Crystal	Space group	Functional	Result
YIr3Si7	#167	DFT-r2SCAN	N(EF) with SOC 0.013 per eV per atom; E_coh with spin-orbit coupling 5.82 eV/atom
BaNiIrSi2	#119	DFT-r2SCAN	lightness (L*) 75; a* value 5; b* coordinate in CIELAB colour space 13; CIE 1976 a,b chroma 14
Ti3Te2	#139	r2SCAN+rVV10	orbital-resolved DOS at EF for Ti 3d (eV⁻¹ per Ti atom) 1.02; orbital-resolved DOS at EF for Te 5s (eV⁻¹ per Te atom) 0.013; orbital-resolved DOS at EF for Te 5p (eV⁻¹ per Te atom) 0.092
V3BO6	#62	r2SCAN+U	calculated minimum direct band gap 0.65 eV
Ca6AuSb2	#189	r2SCAN+rVV10	orbital-resolved DOS at EF for Ca 3d (eV⁻¹ per Ca atom) 0.10; orbital-resolved DOS at EF for Au 5d (eV⁻¹ per Au atom) 0.007; orbital-resolved DOS at EF for Sb 5s (eV⁻¹ per Sb atom) 0.003; orbital-resolved DOS at EF for Sb 5p (eV⁻¹ per Sb atom) 0.042
Mg14AlSi	#38	DFT-r2SCAN	DOS(EF) 0.37 per eV per atom
Ba2Cu2PuS5	#12	DFT-r2SCAN	conduction-band effective mass 19.00 m₀
MgV6O5F19	#1	r2SCAN+U+rVV10	hole mass mh at 3° off the b-axis 4.6 m₀; hole eff. mass (3° from a) 23 m₀